DFT results

formula; space group; case; method; density of states within about 0.2 eV of the Fermi level [states/eV per atom]; energy relative to the unstrained cell [meV/atom]; uniaxial stress, positive in tension [GPa]
SbGaNP; Pm; +1.5% uniaxial strain along [001], other dimensions held; PBEsol; 0.116; 1.122; 1.266